Simulation summary

When ilmenite NaSbO3(11-20) (R-3) (5.3 Å film) is calculated with r²SCAN, the mean nearest-neighbour (NN) spacing is 1.987 Å, the extent of the slab's atomic coordinates along the surface normal is 5.070 Å and the minimum interatomic distance is 1.855 Å.